We ran transition-state theory on ωB97M-V//r2SCAN+rVV10 on trimethylindium adsorbed on a full inhibitor layer of (dimethylamino)trimethylsilane (bound by SiMe3(NMe2) + H* → SiC3H9* + C2H7N; 2.8 per nm²) on amorphous SiO2 with 4.1 OH/nm² (1.45 nm² cell, gas at 10 Pa) (remark: not checked against measurements; one patch of a glass that a learned potential made; the slab has a lower form; with estimated vibrations) and found that its log10 of the equilibrium fractional coverage by the intact molecule, ignoring reactions (250 °C) is -6.4.

When Mo(C6H6)2 adsorbed on a full inhibitor layer of butanethiol (bound by BuSH → C4H9* + S* + ½ H2; 2.7 per nm²), less one molecule per cell, on clean (110) facet of W (1.48 nm² cell, gas at 10 Pa) is calculated with transition-state theory on r2SCAN+rVV10 (remark: not checked against measurements; a structure isn't fully relaxed; the inhibitors move aside, over an unknown barrier; with estimated vibrations), the log10 of the equilibrium fractional coverage by the intact molecule, ignoring reactions (250 °C) is 0.0.

We ran transition-state theory on HSE06-D3(BJ)//r2SCAN+rVV10 on HfCl4 adsorbed on a full inhibitor layer of benzotriazole (bound by benzotriazole + NH2* → C6H4N3* + NH3; 3.4 per nm²) on a-Si3N4 with 4.3 NH2/nm² and 4.3 NH/nm² (1.16 nm² cell, gas at 10 Pa) (remark: not checked against measurements; one patch of a glass that a learned potential made; the slab has a lower form; with estimated vibrations) and found that its log10 of the equilibrium fractional coverage by the intact molecule, ignoring reactions (250 °C) is -6.1.